Calculated properties

Within RPBE//r2SCAN+rVV10, HF/a-HfO2 (coverage 0.8 nm⁻², clean starting surface) (1.20 nm² supercell) (remark: one patch of a glass that a learned potential made) is found to have a shift of the vacuum level from the unmodified surface (against the potential deep in the slab) of -0.05 eV. Within r2SCAN+rVV10, mixed H/Cl-terminated Si(110), made from the one-H-per-top-Si-atom surface by replacing 9.6 H per nm² with Cl (1.25 nm² supercell) (remark: this method missed its lab check on level shifts) is found to have a shift of the vacuum level from the unmodified surface (against the potential deep in the slab) of 1.23 eV. Within RPBE//r2SCAN+rVV10, Cl/AlN(10-10) with 2.2 Cl atoms nm⁻² adsorbed on the originally clean surface (0.93 nm² supercell) is found to have a shift of the vacuum level from the unmodified surface (against the potential deep in the slab) of 0.58 eV. hydroxylated α-Al2O3(0001), with 15.3 bridging OH per nm², after adsorbing 5.8 HF per nm² (1.37 nm² cell) was studied in rev-vdW-DF2//r2SCAN+rVV10 (remark: a rebuilt layer, which a real surface needn't reach), where its shift of the vacuum level from the unmodified surface (against the potential deep in the slab) equals 1.36 eV.